1. Al4As2S3 (Cc): r2SCAN+rVV10 shear modulus 31 GPa, modulus of elasticity 77 GPa
2. HfRu₂Si (Fm3̄m, No. 225): DFT-r2SCAN formation enthalpy -0.84 eV/atom
3. GaNaTe₂ (I4/mcm, No. 140), temperature: 300, mass of: Na, mass: 108.0: Boltzmann equation in r2SCAN+rVV10, with Na's mass set to 108 r2SCAN Boltzmann-transport lattice thermal conductivity κ_lat at room temperature, averaged over x, y and z, with the mass of one element artificially changed 0.74 W/(m K), phonon thermal conductivity κ_ph in the highest-κ direction at room temperature, from the Boltzmann equation with r2SCAN and a modified mass for one element 1.49 W/(m K), smallest principal component of the lattice thermal conductivity tensor at room temperature from the Boltzmann transport equation with r²SCAN and a modified mass for one element 0.36 W/(m K), κ_L,max/κ_L,min at room temperature (r²SCAN, BTE, mass of one element modified) 4.10, mean phonon thermal conductivity of the isotopically pure crystal at room temperature from the Boltzmann transport equation in r2SCAN, with the mass of one element altered 0.76 W/(m K), mean fractional linewidth ⟨Γ/ω⟩ at room temperature from the phonon BTE (r2SCAN, one element assigned a different mass) 6.48 %
4. Cu₂GdMnNi₂ (Imm2, No. 44), (001) surface: DFT-r2SCAN surface energy 1.69 J m⁻²